DFT results

Within PBEsol, with HSE06's band energies, Cs2HgGeTe4 (#121) is found to have an acoustic-mode share of the resistance to electron transport, to the nearest 5 percent of 20 %, an electron momentum scattering time of 18 fs, a best-axis electron mobility from a full-matrix-element calculation of 92 cm²/Vs, an absolute value of the Seebeck coefficient S at n = 10¹⁸ cm⁻³ (n-type, same model) of 370 μV K⁻¹, an n-type density-of-states effective mass from HSE06 bands of 0.37 m_0 and a basal-plane electron mobility (tetragonal, trigonal or hexagonal crystal) of 80 cm²/Vs.
PbBi2Nb2O9 (Cmc21) was studied in r²SCAN, where its net spin moment equals 0.00 μB per atom.
Within GGA-PBEsol, InTa3N4 (#221) is found to have a cell volume per atom of 11.1 Å³ per atom.
Within GGA-PBEsol, ordered CdSe0.8S0.2 (#82) (temperature: 300) is found to have a κL in the highest-conductivity direction (BTE, PBEsol, 300 K) of 7.57 W m-1 K-1, an average lattice thermal conductivity of the isotopically pure crystal at room temperature (BTE, PBEsol) of 7.45 W m-1 K-1, a relative contribution of four-phonon processes to the scattering of heat-carrying modes at room temperature, from the Boltzmann transport equation with the PBEsol functional of 42.5 %, a MFP above which phonons contribute half of κL at room temperature from the Boltzmann transport equation with PBEsol of 278.5 nm, a PBEsol lattice thermal conductivity κa at room temperature from the Peierls–Boltzmann equation of 7.57 W m-1 K-1 and a κL along b at room temperature (BTE, PBEsol) of 7.57 W m-1 K-1.
Rh3Te4 (#12) was studied in r2SCAN+rVV10, where its incompressibility equals 98 GPa.
Ca2HfO4 (Pbca) was studied in r2SCAN, quasi-harmonic to first order, where its αV/3 at room temperature (r2SCAN) equals 7.4 10⁻⁶/K, its mean αL (r²SCAN, 300–1000 K) equals 8.7 10⁻⁶/K, its average Grüneisen parameter at room temperature (r2SCAN) equals 1.22 and its constant-volume thermal pressure coefficient at room temperature from the r2SCAN functional equals 2.98 MPa/K.
TbGa (#63) was studied in r²SCAN (remark: 4f moments left out), where its net spin moment equals 0.12 μB per atom. As measured, it has a saturation moment per atom of 4.5 μB (CrB type).
Sc2SbTe (#187) was studied in r²SCAN, where its square root of the Fermi-surface average of v_F² equals 4.74 10⁵ m/s, its ħω_p,a equals 2.95 eV, its unscreened plasma frequency along b equals 2.95 eV and its ħω_p,c equals 3.73 eV.